- amorphous InGaZnO4 generated with a cooling rate of 270 K/ps, H atom (neighbours Zn at 1.69 Å (which has 4 O), In at 1.94 Å (5 O); nearest O at 2.39 and 2.48 Å) at an O vacancy holding one H (charge 0; as H on metal; the missing O was bonded to 1 In, 1 Ga and 1 Zn; nearest metals Zn at 1.7 Å, In at 2.1 Å, Ga at 2.5 Å, Zn at 3.2 Å and Zn at 3.5 Å): LAK on r²SCAN geometries (remark: a learned potential made the glass; this form is never the stable one in HSE06) atomic s spin population ρ_s in the PAW sphere 0.002 electrons